DFT results

| formula | symmetry | system | theory | remark | result | experiment |
|---|---|---|---|---|---|---|
| Ti$_{2}$PtN | Cmcm | - | r2SCAN | - | phonon-limited resistivity at 300 K along the best direction in r2SCAN 21.98 μΩ cm; ratio of the highest to the lowest resistivity by direction in r2SCAN 2.87; phonon-limited resistivity at 77 K by Ziman's formula in r2SCAN 3.74 μΩ cm; rise of the phonon-limited resistivity with temperature at 300 K in r2SCAN 0.400 % per K; Drude lifetime of the electrons at 300 K in r2SCAN 12.2 fs; plasma energy in r2SCAN 3.67 eV | - |
| CsInS2 | C2/c | (110) surface | r2SCAN | - | surface energy 0.35 J/m² | - |
| (10$\bar{1}$1) Hf$_{3}$Ti$_{2}$Al$_{3}$ surface | P6$_{3}$/mcm | - | r2SCAN | - | work function 3.78 eV | - |
| CrMnAs2 | Pmn21 | (121) surface | r2SCAN | - | surface energy 0.98 J/m² | - |
| KScO$_{2}$ | R$\bar{3}$m | - | r2SCAN | - | density 3.53 g/cm³; energy above competing phases -108 meV/atom; cohesive energy 5.66 eV/atom | density 3.46 g/cm³ (α-NaFeO2 type, powder) |
| HoGeSi | Cmcm | - | r2SCAN | 4f levels left out | theoretical band gap 0.00 eV | - |
| MgCdSi$_{2}$P$_{4}$ | I$\bar{4}$ | - | a thermal average over PBEsol's bands (fitted to HSE06's, with spin-orbit coupling) | - | holes' conductivity mass on HSE06's bands 0.602 mₑ | - |
| Hf$_{5}$NbN$_{6}$ | C2/m | - | r2SCAN | - | net magnetic moment 0.00 μB per atom | - |
| CaPt$_{4}$Si$_{2}$ | P4$_{2}$/mnm | - | phonons alone in PBEsol, at 300 K | - | mean free path of electrons at 300 K 6.3 nm | - |
| ZrSiO4 | I41/amd | - | G0W0 from r2SCAN (with r2SCAN's spin-orbit coupling added) | - | theoretical excess of the least direct gap over the band gap by G0W0 with spin-orbit coupling 0.28 eV | - |
| Zr2Se | Pnnm | - | r2SCAN+rVV10, from the optical spectrum | - | plasma energy of the free electrons 2.19 eV | - |
| kesterite Ag$_{2}$ZnSnTe$_{4}$ | - | - | MPB, on r2SCAN with the gap of HSE06 | - | shortest wavelength at which a waveguide's dispersion is anomalous 1748 nm | - |
| Nb5Al | Cmmm | - | r2SCAN | - | density 7.71 g/cm³; energy above competing phases 43 meV/atom; cohesive energy 6.09 eV/atom; states at Fermi level 0.84 per eV per atom | - |
| (101) SrCu$_{2}$Si$_{2}$ surface | I4/mmm | - | PBEsol | - | work function 2.45 eV | - |
| (01$\bar{1}$3) LiGdTe$_{2}$ surface | P3m1 | - | r2SCAN | - | surface energy 0.35 J/m² | - |
| K$_{2}$CuNbS$_{4}$ | Fddd | - | an optimally tuned hybrid with spin-orbit coupling | - | theoretical band gap 3.66 eV | - |